{"formula": "CuMnVO₄ (copper manganese vanadium oxide)", "sg": "Cmcm", "xc": "r2SCAN+U", "highest vibration at Γ, without the longitudinal shift [cm⁻¹]": 832, "share of the strongest infrared line in the strength of all [%]": 28, "strength of the strongest infrared line [km/mol per formula unit]": 1398, "strength per volume of all the infrared lines [km/mol per Å³]": 60.56}
{"formula": "Ruddlesden–Popper Ba₃Zr₂O₇", "xc": "r2SCAN", "density [g/cm³]": 6.07, "energy above competing phases [meV/atom]": -1, "cohesive energy [eV/atom]": 6.57}
{"formula": "Sr₃GaN₃ (strontium gallium nitride)", "sg": "P6₃/m", "case": "temperature: 900, bands: hse06, carriers: holes, doping: 19", "xc": "r2SCAN's bands fitted to HSE06's (with spin-orbit coupling)", "band gap of the bands used, in HSE06 with spin-orbit coupling [eV]": 1.45}
{"formula": "YAl", "sg": "Cmcm", "xc": "r2SCAN", "root-mean-square Fermi velocity [10⁵ m/s]": 4.00, "plasma frequency along a [eV]": 3.26, "plasma frequency along b [eV]": 2.71, "plasma frequency along c [eV]": 3.65}
{"formula": "LaPdIn₅ intermetallic", "sg": "P4/mmm", "case": "(100) slab", "xc": "r2SCAN+rVV10", "surface energy [J/m²]": 0.96}
{"formula": "YReO₄ (yttrium rhenium oxide)", "sg": "Cmcm", "case": "double counting: following, bands: r2scan, kelvin: 600, wavelength: 633", "xc": "r2SCAN+DMFT at 600 K with no U on the anions", "paramagnet's gap in DMFT's optics [eV]": 0.0, "reflectance at 633 nm by DMFT [%]": 61, "absorption coefficient at 633 nm by DMFT [per μm]": 41.8, "weight of the conductivity under 0.5 eV by DMFT, as a share of the bands' [%]": 91, "solar absorptance of a metal's flat surface by DMFT [%]": 50, "daylight transmittance of a 10 nm film by DMFT [%]": 72.8}
{"formula": "IrMoO₆ (iridium molybdenum oxide)", "sg": "P2₁/c", "xc": "r2SCAN", "volume [Å³ per atom]": 12.7}
{"formula": "Cu₂ZnSiTe₂Se₂", "sg": "C2", "xc": "HSE06", "remark": "without LO-TO splitting", "highest zone-center phonon frequency [cm⁻¹]": 398}